Calculated properties

rhombohedral ZnTiN2 in R-3m, No. 166 by the relaxation of a second structure type (r2SCAN) => ΔEg (DFT) on going to the chalcopyrite phase 1.18 eV, volume difference of the chalcopyrite polymorph relative to the original structure 22.0 %
cubic Fe3Pt in Fm-3m, No. 225, double counting: fixed, bands: r2scan, kelvin: 600 by r2SCAN+DMFT at 600 K with a fixed double counting => proportion of states on the magnetic ions at the poorer edge of the DMFT band gap, defined as 0 if the gap is absent or set by a broad band 0.00 %, mean persistent Fe moment (DMFT) 2.34 μ_B